DFT results

Within transition-state theory on r2SCAN+rVV10 (no better than guessing on published processes), the initial uptake of (cyclopentadienyl)trimethoxohafnium after the inhibitor acetylacetone (enol) (100 Pa; a layer with a one-molecule gap in each cell wherever it stays) on bare W(110) versus amorphous Si3N4 with 4.3 NH2 and 4.3 NH per nm² (precursor at 10 Pa) (remark: this method missed its lab check on sticking probabilities; first steps on ideal surfaces, not a film's selectivity; one patch of a glass that a learned potential made; the slab has a lower form; this approach missed its lab check on selectivity; uptake on W(110) is rough) is found to have a log10 of the relative uptake rate on W(110) versus Si$_3$N$_4$ at 150 °C of 3.4, a log10 of the relative uptake rate on W(110) versus Si$_3$N$_4$ at 250 °C of 3.9 and a log10 of the relative uptake rate on W(110) versus Si$_3$N$_4$ at 350 °C of 4.5.